First-principles data

[PBEsol] RbNaZnS2 (C2/c): volume per atom = 25.0 A^3/atom
[PBEsol] CdYZn4 (P6/mmm), on the lattice of MgYZn4: ρλ along the c-axis = 9.041 10⁻¹⁶ Ω m²
[HSE06+D3(BJ)] Ga3Al3TeSe2S3 (P31m), +1% biaxial strain in the (0001) plane: calculated E_gap = 1.78 eV
[mBEEF] Bi2S2Se (Pnnm) (remark: doubtful: it includes the strain energy of another functional's geometry): formation enthalpy = -0.28 eV per atom